DFT-LDA run on ZrSc2O(100) slab (space group Cmmm, orthorhombic), film thickness 4.8 Å finished: DOS near E_F (about ±0.2 eV) = 1.099 states/eV per atom
PBEsol+DMFT run on Ti2Sr2O5 (space group P4/mmm, tetragonal) finished: maximum PM-phase persistent d-shell moment = 0.180 μB, highest instantaneous on-site magnetic moment of the d electrons = 1.316 μB
r2SCAN meta-GGA run on Zr2ScBa3O9 (space group P-3m1, trigonal), Ca_{Ba} (site 2 of 2), 1 in every 6 substituted finished: unit-cell edge length a = 5.908 Å, c lattice constant = 7.230 Å, relative change in volume per atom = -1.591 %
HSE06 hybrid DFT run on NbSrNO2 (space group Ima2, orthorhombic), S_{N}, 1 in every 6 substituted (remark: doubtful: it includes the strain energy of another functional's geometry) finished: energy of substitution = 0.92 eV
HSEsol run on Y2InSn2 (space group P4/mbm), neutral Sn vacancy, 30-atom cell finished: DOS near E_F (about ±0.4 eV) = 0.415 states/eV per atom
HSE06 hybrid DFT run on SnHfS3Se(110) slab (space group Imm2, orthorhombic), film thickness 15.6 Å finished: average nearest-neighbor distance = 2.500 Å, separation of the film's two opposite outermost atomic planes = 14.09 Å, smallest interatomic separation = 2.399 Å
r2SCAN+rVV10+SOC run on Zr2SSeTe2 (space group Pm), sheet, 1 layer (remark: doubtful: it includes the strain energy of another functional's geometry) finished: enthalpy of formation = -1.30 eV per atom
DFT (PBEsol) run on In4ScN5 (space group I4/m, tetragonal) (remark: without LO-TO splitting) finished: highest-frequency Γ mode without LO–TO splitting = 503 cm⁻¹